Calculated properties

PBE+D3 gives monoclinic SSeSn (P2/m, #10) (+3% [001] uniaxial strain) a volume of 25.3 Å³/atom.
optB88-vdW gives hexagonal ZrN (zirconium nitride) (P6$_3$/mmc, #194) a density of states within about 0.2 eV of the Fermi level of 0.317 states/eV per atom.
r²SCAN+rVV10 gives trigonal NbSe$_3$TeW (P3m1, #156) a density of states within about 0.2 eV of the Fermi level of 0.540 states/eV per atom.
rev-vdW-DF2 gives Sn4AsF4Cl (Cm, no. 8) (remark: doubtful) a hole mass (harmonic mean over directions) of 0.439 m_e.
PBE gives orthorhombic ordered W$_{0.5}$Mo$_{0.5}$O$_3$ (Amm2, #38) ((001)-plane biaxial strain: +2%, cell clamped out of plane) an energy relative to the unstrained cell of 11.49 meV/atom and a mean in-plane stress, positive in tension of 6.114 GPa.
PBEsol predicts that monoclinic ordered Ga$_{0.25}$Al$_{0.75}$N (Cm, #8) ((001) plane strained biaxially by +1%) has a longest distance from Ga to its first shell of neighbours of 1.961 Å and a strain normal to the (001) plane of -0.717 %.
PBEsol predicts that rhombohedral GaInMgO$_4$ (R3m, #160) (+0.5% [0001] uniaxial strain) (remark: doubtful) has a hole mass (harmonic mean over directions) of 2.801 m_e.
PBE gives hexagonal InMg$_5$ (P$\bar{6}$2m, #189) (-1.5% [0001] uniaxial strain) a volume of 22.8 Å³/atom.